CdGdPtGe2 (F222) was studied in SevenNet-l3i5 (machine-learned potential), where its volume equals 20.2 Å³ per atom. monoclinic CaP2O6 (C2/m) was studied in r2SCAN meta-GGA, where its lowest optical phonon at the zone centre (negative if imaginary) equals -495.6 cm⁻¹, its mean electronic relative permittivity equals 2.631 and its long-wavelength refractive index (mean over directions) equals 1.622. Experiment gives CaP2O6 (tetragonal) a refractive index of 1.588. Within r2SCAN meta-GGA, tetragonal InGa2P3 (I-4m2) ((001) biaxial strain, ε_∥ = +3%, ε_⊥ = 0) is found to have an energy relative to the unstrained cell of 20.55 meV/atom and a mean in-plane stress, positive in tension of 4.779 GPa. Within DFT-LDA, monoclinic Hf3Zr5S4 (Cm) (remark: doubtful: it includes the strain energy of another functional's geometry) is found to have a formation energy of -1.26 eV per atom.